Calculated properties

Ti2SiC [P63/mmc] by RPA@r²SCAN → formation energy -0.80 eV per atom
In2AlPTe3 [Cm] by PET-OMat-S (machine-learned potential) → formation energy -0.34 eV per atom
CsRb2Au3As2 [R-3m] by LDA → formation energy -0.47 eV per atom
ordered PbSnSe0.5S0.5Te [P2/m] by optB88-vdW → formation energy -0.47 eV per atom
PtGe4S2Se3 [R3m] by PET-OMAD-S (machine-learned potential) → formation energy -0.20 eV per atom
HfWS2Te2 [P-6m2] by GGA-PBEsol (remark: doubtful: it includes the strain energy of another functional's geometry) → formation energy -0.81 eV per atom
Cu4SnTe4 [I-42m] by PET-OMAD-S (machine-learned potential) → formation energy 0.05 eV per atom
TaZrC [P31m] by r²SCAN+SOC → formation energy -0.62 eV per atom